[hybrid DFT (HSE06)] interstitial Fe near the interface of SiO2 on Si(001) (model 2), 1.5 Å into the Si from interface 1, bonded to 4 O at charge +2, bonded to 6 Si at charge -2 (remark: one site in one model): net spin magnetic moment in charge state -1 = 1 Bohr magnetons, shortest bond length of the Fe atom, to Si, charge state -1 = 2.199 angstrom, partial charge of the iron atom from intrinsic atomic orbitals, charge state -1 = 0.18 e, largest local magnetic moment by Hirshfeld analysis, on Fe, charge state -1 = 1.36 Bohr magnetons
[r2SCAN ΔSCF on r2SCAN+rVV10 geometries] F/Si(100)-(2×1) (1 ML, one F per dimer atom), surface Si atom (bonded to 3 Si, and to N of the adsorbate; 1.4 Å below the adsorbate-free surface's top heavy atom) beside reacted Ti(NMe2)4 (split into C6H18FN3Ti (with F from the slab, with no bond to the surface) and C2H6N (on Si)), θ = 0.85 nm⁻² (remark: its lab check passed, but had no case like this; other products may be lower): BE(Si 2p3/2) relative to E_vac of the surface prior to adsorption (single-line experimental calibration) = 106.09 eV, XPS chemical shift of Si 2p3/2 from the substrate component = 0.54 eV, Si 2p3/2 BE shift from the substrate line (initial-state part only) = 0.23 eV, final-state contribution to the Si 2p3/2 core-level shift relative to the substrate peak = 0.31 eV
[LAK on r2SCAN geometries] non-crystalline In2O3, O atom (neighbours In at 2.11 Å (which has 6 O), In at 2.21 Å (5 O), In at 2.29 Å (5 O), In at 2.38 Å (4 O); 2.97 Å from the defect) at an O vacancy holding one H (charge -1; as H on metal; the missing O was bonded to 4 In; nearest metals In at 1.9 Å, In at 2.2 Å, In at 2.4 Å, In at 2.4 Å and In at 3.4 Å) (remark: such values missed their lab check; a learned potential made the glass; it may ionize in a larger cell; metals trap two of the electrons, and in HSE06 such forms are almost never as stable as charge +1; includes a lasting rearrangement of the glass): ¹⁷O quadrupolar coupling constant C_Q = 1.83 MHz, asymmetry parameter of the nuclear quadrupole interaction = 0.49
[r2SCAN+rVV10//rev-vdW-DF2] SiH2I2 adsorbed on Ni-terminated δ-Ni2Si(100) (axes b < a < c) precovered with 5.7 Cl per nm², 1.05 nm² cell (remark: the same calculation in rev-vdW-DF2 missed its lab check on clean surfaces; an adsorbed state may be short-lived; it may split as it lands): adsorption energy E_ads (negative = bound) = -1.65 eV
[LAK on r2SCAN geometries] amorphous phase of In-Ga-Zn-O with 1:1:2 cation stoichiometry, In atom (neighbours O at 2.10, 2.11, 2.12, 2.14 and 2.36 Å; nearest metal Ga at 3.22 Å; 4.22 Å from the defect) at an O vacancy with one H 3.6 Å away (charge 0; as H on metal; the missing O was bonded to 1 In, 1 Ga and 2 Zn; the metals nearest to the vacant site are In at 2.0 Å, In at 2.0 Å, Zn at 2.1 Å, Ga at 2.6 Å and Zn at 3.3 Å) (remark: not checked against measurements; a learned potential made the glass; it may ionize in a larger cell; the isotropic part lacks core polarization; this form is never the stable one in HSE06): ¹¹⁵In isotropic hyperfine coupling constant = 141 MHz, principal value of A(¹¹⁵In) with the smallest magnitude = 139 MHz, principal hyperfine parameter Aii of ¹¹⁵In (second largest in magnitude) = 139 MHz, largest-magnitude principal value of the ¹¹⁵In hyperfine tensor = 145 MHz
[DD-PBE0 on HSE06 geometries] monoclinic hafnium dioxide, (Nb_Hf–Y_Hf) defect complex, charge -1, spin 1/2, about C1 symmetry, nucleus: Hf with 7 O at 2.04 to 2.24 Å, 3.4 Å from the atom with the most spin (remark: hardly checked against measurements for such a metal; the isotropic part lacks core polarization): A_iso(¹⁷⁷Hf) = 18.0 MHz, axial part (A∥ − A_iso)/2 of the ¹⁷⁷Hf hyperfine tensor = 0.39 MHz
[RPBE] a 2-atom Ir cluster on Mo(110), with half a layer of O in threefold hollows (2×1), lowest form found, including any reaction with the surface (remark: the same calculation in r2SCAN+rVV10 missed its lab check; may include a change of the surface itself; it reacts with the surface, and a lower structure may well be missing): binding energy per atom relative to isolated adatoms (positive = bound) = 0.11 eV
[HISS] 4H-SiC (space group P63mc), F on C's site next to interstitial F, on the quasi-cubic site of C, net spin 1 μB at charge +1 and 0 μB at charge 0 (remark: such barriers missed their lab check, and real ones can be far lower): classical activation energy for electron capture at charge +1, from the CC diagram = 0.15 eV, activation barrier for capture of an electron at charge +1, Marcus model = 0.13 eV
[hybrid DFT (HSE06)] interstitial O atom in the vicinity of the a-HfO2/a-SiO2 interface, located 1.3 Å inside the amorphous HfO2 layer from interface 1, coordinated by 3 Hf at charge +1 and by 1 Hf + 1 Si at charge -2 (remark: one site in one model; shallow levels aren't counted; includes a wider rearrangement of the stack; the defect moves or rebonds away from this site; its depth differs with its charge): most stable defect charge state with the Fermi energy at the amorphous HfO2 valence-band edge = 1 e, most stable charge state when EF lies at the CBM of a-HfO2 = -2 e
[DD-PBE0 on HSE06 geometries] wurtzite AlN (space group P63mc), Y on Al's site next to a vacancy of N, charge 0, spin 1/2, about Cs symmetry, nucleus: Al with 3 N at 1.87 to 1.92 Å, 2.93 Å from the atom with the most spin: ²⁷Al nuclear quadrupole coupling constant (NQCC) = 7.79 MHz, integrated spin magnetization in the atom's Voronoi volume = 0.243 electrons
[HSE06 on r2SCAN geometries] non-crystalline Ga2O3, Ga atom (bonded to 5 O at 1.84 to 2.25 Å), defect-free, melt-quenched sample 5 (remark: such values missed their lab check; a learned potential made the glass): nuclear quadrupole coupling constant C_Q of ⁷¹Ga = -22.3 MHz
[G0W0@ωB97X-D3(BJ)//ωB97X-D3(BJ)] gaseous Ta(OEt)2, name: diethoxotantalum (remark: not checked against measurements; a ground state's spin is unsure): vertical ionization energy from occupied level 7 (counted from the HOMO, degenerate levels as one) = 13.5 eV, vertical ionization energy from occupied level 8 (counted from the HOMO, degenerate levels as one) = 13.8 eV, vertical ionization energy from occupied level 9 (counted from the HOMO, degenerate levels as one) = 14.4 eV, vertical ionization energy from occupied level 10 (counted from the HOMO, degenerate levels as one) = 14.7 eV, vertical ionization energy from occupied level 11 (counted from the HOMO, degenerate levels as one) = 15.6 eV, vertical ionization energy from occupied level 12 (counted from the HOMO, degenerate levels as one) = 16.3 eV
[hybrid DFT (HSE06)] diamond (carbon), (Mg_C–C_i) defect complex, charge -1, spin 1/2, about Cs symmetry, nucleus: C with 4 C at 1.50 to 1.56 Å, 2.17 Å from the atom with the most spin, mean of 2 alike: A(¹³C) principal value (smallest in magnitude) = 39.7 MHz, ¹³C hyperfine principal value A2 (intermediate in magnitude) = 40.4 MHz, ¹³C hyperfine tensor eigenvalue with the largest absolute value = 52.3 MHz, core contribution to A_iso(¹³C) = -2.79 MHz
[LAK + Landauer transport] Cl at the (11-24)[1-100] symmetric tilt boundary in hexagonal close-packed Ru, substitutional solute on the Ru site, 3.1 atoms nm⁻² (remark: the same calculation in r2SCAN missed its lab check on pure metals' clean boundaries; may not be converged): additional specific resistance due to the solute = 0.141 fΩ m², Sharvin-corrected specific resistance = 0.890 fΩ m², mean electron reflection probability = 61.1 %, areal Landauer conductance = 0.6869 ×10¹⁵ S/m²
[r2SCAN+rVV10 on rev-vdW-DF2 geometries] clean Co(0001), ordered monolayer of the thiol C6H5F9S (R-SH → RS* + ½ H2, R = 1H,1H,2H,2H-perfluorohexyl) (remark: this kind of calculation missed its lab check): surface density that minimises the energy per adsorbed molecule (2.72, 3.17 and 3.81 compared) = 3.81 molecules/nm²
[PBEsol on HSE06 geometries] GaAs (gallium(III) arsenide), (N_As–S_As) defect complex, charge 0, spin 1/2, about Cs symmetry, nucleus: Ga with 1 N at 2.08 Å, 2 As at 2.55 Å and 1 S at 2.72 Å, with the most spin (remark: this charge is never the stable one; probably depends on the cell's size): integrated spin magnetization in the atom's Voronoi volume = 0.156 electrons